DFT results

Hf₃NbO₁₀Ti₂ (No. 8), Vac_Hf⁰ (site 1 of 3), 48-atom cell
functional: vdW-DF2
electronic density of states near the Fermi level (within about 0.4 eV): 0.447 states/eV per atom
DOS spin polarization near EF: 8.21 %
M_tot per cell: 0.877 μB
maximum spin magnetic moment on a single atom: 0.563 μB